First-principles data

r2SCAN run on (118) TiGa2 surface [I41/amd, #141] finished: workfunction = 4.31 eV